Simulation summary

Task: estimate the PBE0 result for the Ge_{Y}–Ca_{Y} pair in bixbyite Y₂O₃ (remark: some electrons of Ca_Y–Ge_Y(-3) may be the host's own; some electrons of Ca_Y–Ge_Y(-4) may be the host's own).
Answer: transition level above valence band (-3/-4) 5.94 eV

Task: estimate the r2SCAN with HSE06 band edges result for N_{O} in Al₂MgO₄ spinel.
Answer: transition level above valence band (0/-1) 2.89 eV and transition level below conduction band (0/-1) 4.28 eV

Task: estimate the r2SCAN+rVV10 with HSE06 band edges result for Sn_{In} in InAlTe₃ (indium aluminum telluride) (Cc).
Answer: transition level above valence band (+1/0) 0.81 eV, transition level below conduction band (+1/0) 0.79 eV, transition level above valence band (0/-1) 1.02 eV and transition level below conduction band (0/-1) 0.58 eV

Task: estimate the r2SCAN with HSE06 band edges result for V_{Zn} in Zn₂Ti₃O₈ (zinc titanium oxide) (P4₃32) (remark: further charges may be stable).
Answer: transition level above valence band (+2/-2) 1.42 eV and transition level below conduction band (+2/-2) 2.99 eV

Task: estimate the PBE0 result for the Ti_{Al}–La_{Al} pair in corundum (Al₂O₃).
Answer: transition level above valence band (+3/+2) 0.45 eV, transition level above valence band (+2/+1) 0.83 eV, transition level above valence band (+1/0) 4.63 eV, transition level above valence band (0/-1) 6.54 eV and transition level above valence band (-1/-2) 8.42 eV

Q: What does DFT-HSE06 give for Sb_{Te} in MgTe₂O₅ (Pbcn) (remark: further charges may be stable)?
A: The transition level above valence band (0/-1) is 0.55 eV and the transition level below conduction band (0/-1) is 2.82 eV.

Q: What does r2SCAN with HSE06 band edges give for V_{Se} in YSiSe₃ (P2₁/c) (Wyckoff position 4e at (0.28, 0.69, 0.93)) (remark: further charges may be stable)?
A: The transition level above valence band (+2/0) is 0.70 eV, the transition level below conduction band (+2/0) is 2.02 eV, the transition level above valence band (0/-2) is 2.24 eV, the transition level below conduction band (0/-2) is 0.48 eV, the transition level above valence band (-2/-4) is 2.42 eV and the transition level below conduction band (-2/-4) is 0.30 eV.

Task: estimate the DFT-HSE06 result for Te vacancy in Zn2TeSe (R3m).
Answer: transition level above valence band (+2/0) 0.67 eV and transition level below conduction band (+2/0) 0.88 eV

Task: estimate the DFT-HSE06 result for V_{Si} in MgCu₂SiSe₂S₂ (Fmm2).
Answer: transition level above valence band (+2/+1) 0.40 eV, transition level below conduction band (+2/+1) 2.01 eV, transition level above valence band (+1/0) 0.82 eV, transition level below conduction band (+1/0) 1.59 eV, transition level above valence band (0/-1) 0.94 eV and transition level below conduction band (0/-1) 1.47 eV

Task: estimate the r2SCAN+rVV10 with HSE06 band edges result for Dy_{Hg} in SnHgCu₂Te₂Se₂ (C2) (remark: 4f levels left out).
Answer: transition level above valence band (+1/0) 0.37 eV and transition level below conduction band (+1/0) 0.00 eV

Task: estimate the DD-RSH-CAM result for Si_{Ga} in InGa₂As₃ (indium gallium arsenide) (Cc) (on the 4a site, fractional coordinates 0.0, 0.42, -0.0).
Answer: transition level above valence band (+1/0) 1.15 eV and transition level below conduction band (+1/0) 0.00 eV

Task: estimate the r2SCAN+rVV10 with HSE06 band edges result for Zn on As's site in K4ZnAs2 (R-3m).
Answer: transition level above valence band (+1/0) 0.69 eV and transition level below conduction band (+1/0) 0.74 eV

Task: estimate the DFT-HSE06 result for N on O's site next to N on O's site in Si2N2O (Cmc21).
Answer: transition level above valence band (+2/+1) 0.24 eV, transition level below conduction band (+2/+1) 6.37 eV, transition level above valence band (+1/0) 1.80 eV, transition level below conduction band (+1/0) 4.81 eV, transition level above valence band (0/-2) 2.72 eV and transition level below conduction band (0/-2) 3.89 eV

Task: estimate the DFT-r2SCAN result for Be on Al's site next to Hf on Al's site in wurtzite AlN (P63mc) (remark: at or just beyond a band edge in HSE06).
Answer: transition level above valence band (-1/-2) 5.33 eV

Q: What does DFT-r2SCAN give for the V_{La}–Sr_{La} pair in A-La₂O₃ (remark: the host may rearrange around Sr_La–v_La(0); the host may rearrange around Sr_La–v_La(-2))?
A: The transition level above valence band (0/-2) is 0.59 eV.

Task: estimate the r2SCAN with HSE06 band edges result for Mg_{Sc} in Sc₂In₄O₉ (scandium indium oxide) (P3̄c1) (remark: further charges may be stable).
Answer: transition level above valence band (0/-1) 0.89 eV and transition level below conduction band (0/-1) 3.12 eV

Task: estimate the r2SCAN with HSE06 band edges result for V_{P} in HgP₂ (mercury phosphide) (P4₃2₁2) (8b position, fractional coordinates 0.02, 0.02, 0.63) (remark: further charges may be stable).
Answer: transition level above valence band (0/-1) 0.75 eV and transition level below conduction band (0/-1) 1.07 eV

Q: What does DFT-HSE06 give for V_{H} in rock-salt LiH?
A: The transition level above valence band (+1/0) is 2.80 eV, the transition level below conduction band (+1/0) is 1.17 eV, the transition level above valence band (0/-1) is 3.92 eV and the transition level below conduction band (0/-1) is 0.05 eV.

Q: What does r2SCAN with HSE06 band edges give for V_{O} in Tm₃B₅O₁₂ (Pmna) (site multiplicity 4, Wyckoff letter h, frac. coords 0 0.24 0.93) (remark: further charges may be stable; 4f levels left out)?
A: The transition level above valence band (+2/0) is 4.26 eV, the transition level below conduction band (+2/0) is 2.91 eV, the transition level above valence band (0/-1) is 6.98 eV and the transition level below conduction band (0/-1) is 0.19 eV.

Task: estimate the DFT-HSE06 result for Yᵢ in high-temperature YB₃H₁₂.
Answer: transition level above valence band (+3/+2) 2.60 eV, transition level below conduction band (+3/+2) 3.29 eV, transition level above valence band (+2/+1) 4.13 eV, transition level below conduction band (+2/+1) 1.76 eV, transition level above valence band (+1/0) 4.82 eV and transition level below conduction band (+1/0) 1.07 eV

Task: estimate the DFT-r2SCAN result for the Zn_{In}–Mg_{In} pair in bixbyite In₂O₃ (remark: the host may rearrange around Mg_In–Zn_In(+1)).
Answer: transition level above valence band (+1/0) 0.23 eV

Task: estimate the DFT-HSE06 result for Zr vacancy in Pb3ZrTi2O9 (Pmm2) (remark: further charges may be stable).
Answer: transition level above valence band (0/-2) 0.62 eV, transition level below conduction band (0/-2) 2.77 eV, transition level above valence band (-2/-4) 0.70 eV and transition level below conduction band (-2/-4) 2.69 eV

Q: What does DFT-HSE06 give for Tl_{Pb} in PbCsAsO₄ (P2₁/m)?
A: The transition level above valence band (+1/-1) is 1.72 eV and the transition level below conduction band (+1/-1) is 3.01 eV.

Q: What does DFT-HSE06 give for Tl vacancy in C6H3Cl2OTl (P21/c) (remark: further charges may be stable)?
A: The transition level above valence band (0/-1) is 0.70 eV and the transition level below conduction band (0/-1) is 3.08 eV.